Simulation summary

tetragonal FeMoTa4 (space group P4/mmm, #123) was studied in DFT-r2SCAN, where its magnetisation μ0M in r2SCAN equals 0.00 T.

Sc3Fe8Al (space group R3m) was studied in DFT-r2SCAN, where its magnetisation μ0M in r2SCAN equals 0.00 T.

Within DFT-r2SCAN, Fe8Al3 (space group R-3m) is found to have a magnetisation μ0M in r2SCAN of 1.71 T, a self-consistent anisotropy field in r2SCAN of 1.0 T, a self-consistent bound on the energy product in r2SCAN of 579 kJ/m³ and a self-consistent magnetic hardness κ in r2SCAN of 0.53.

Within DFT-r2SCAN, Mn3Pd5 (space group Cmmm) is found to have a magnetisation μ0M in r2SCAN of 0.41 T and a self-consistent bound on the energy product in r2SCAN of 33 kJ/m³.